First-principles data

When the N-O pair (N_{Se}–O_{Se}) in 2H-Se2W (P63/mmc) (2H polytype, at the measured lattice, charge -1, C3v symmetry, local vibrational mode: the highest of 5, shared by the defect's N and O) is calculated with r2SCAN, the isotopic shift in harmonic frequency on replacing the defect's ¹⁴N with ¹⁵N is -13.8 1/cm and the harmonic ¹⁶O → ¹⁸O isotope shift for the defect O atom is -14.7 1/cm.
We ran r2SCAN on the Si-Te pair (Si_{Ga}–Te_{P}) in GaP (charge 0, C3v symmetry, local vibrational mode: the 3rd highest of 3, mostly of atoms other than the defect's Si, in a phonon gap) (remark: its lab check passed, but had no case like this) and found that its change in harmonic wavenumber when the defect's silicon-28 atom is replaced by silicon-30 is -0.5 1/cm.
We ran r2SCAN on the C-vacancy pair (C_{P}–V_{P}) in InP (charge +2, Cs symmetry, local vibrational mode: the 2nd highest of 3) and found that its harmonic isotopic shift Δν relative to ¹²C on ¹³C labeling of the defect's C atom is -20.1 1/cm.
We ran r2SCAN on Al on Si's site next to N on Si's site in diamond cubic Si (Fd-3m) (charge -1, Cs symmetry, local vibrational mode: the 2nd highest of 2) and found that its isotopic shift in harmonic frequency on replacing the defect's ¹⁴N with ¹⁵N is -16.0 1/cm.
We ran r2SCAN on the Si-O pair (Si_{Ga}–O_{i}) in monoclinic Ga2O3 (charge -1, at a 4-fold site of Ga, C1 symmetry, local vibrational mode: the 3rd highest of 3) (remark: its lab check passed, but had no case like this; the structure may be metastable in r2SCAN; may lie within the host's longitudinal optical band) and found that its change in harmonic wavenumber when the defect's silicon-28 atom is replaced by silicon-30 is -2.4 1/cm and its harmonic ¹⁶O → ¹⁸O isotope shift for the defect O atom is -3.9 1/cm.
We ran r2SCAN on N substituting for O (N_{O}) in rhombohedral AlLaO3 (charge +3, C1 symmetry, local vibrational mode: the highest of 3 found about its light atoms) (remark: its lab check passed, but had no case like this) and found that its isotopic shift in harmonic frequency on replacing the defect's ¹⁴N with ¹⁵N is -9.5 1/cm.
When the B-Sc pair (B_{Mg}–Sc_{Mg}) in MgO (charge +2, Cs symmetry, local vibrational mode: the 4th highest of 4) is calculated with r2SCAN (remark: its lab check passed, but had no case like this), the change in harmonic wavenumber when the defect's boron-11 atom is replaced by boron-10 is 21.2 1/cm.
We ran r2SCAN on the B-In pair (B_{Ga}–In_{Ga}) in GaN (charge +1, C1 symmetry, local vibrational mode: the 7th highest of 9, in a phonon gap) (remark: its lab check passed, but had no case like this) and found that its change in harmonic wavenumber when the defect's boron-11 atom is replaced by boron-10 is 5.8 1/cm.
When interstitial H next to interstitial O in hexagonal La2O3 (P-3m1) (charge -1, at a 6-fold site of O, C2h symmetry, local vibrational mode: the 4th highest of 5) is calculated with r2SCAN (remark: its lab check passed, but had no case like this; the structure may be metastable in r2SCAN), the harmonic ¹⁶O → ¹⁸O isotope shift for the defect O atom is -21.4 1/cm and the Δω_harm (¹⁶O → ¹⁸O at an O site 1.17 Å from the defect H) is -21.7 1/cm.
When the Cu-H pair (Cu_{Ga}–H_{i}) in AsGa (charge -1, C3v symmetry, local vibrational mode: the highest of 2, mainly a stretch of As-H) is calculated with r2SCAN (remark: rough, as the stretch pulls hard on its neighbours), the change in harmonic wavenumber upon deuteration at the defect's H site is -581.1 1/cm and the H/D wavenumber ratio in the harmonic approximation on deuteration of the defect is 1.407.
When the Si-O pair (Si_{Y}–O_{i}) in cubic O3Y2 (Ia-3) (charge +1, C1 symmetry, local vibrational mode: the 4th highest of 5) is calculated with r2SCAN (remark: its lab check passed, but had no case like this), the change in harmonic wavenumber when the defect's silicon-28 atom is replaced by silicon-30 is -3.5 1/cm.
We ran r2SCAN on the C-Hf pair (C_{O}–Hf_{Zr}) in baddeleyite (O2Zr) (charge +4, at a 3-fold site of O, C1 symmetry, local vibrational mode: the 2nd highest of 3, an asymmetric O-C-O stretch) (remark: its lab check passed, but had no case like this; the structure may be metastable in r2SCAN) and found that its harmonic isotopic shift Δν relative to ¹²C on ¹³C labeling of the defect's C atom is -30.2 1/cm and its Δω_harm (¹⁶O → ¹⁸O at an O site 1.32 Å from the defect C) is -16.8 1/cm.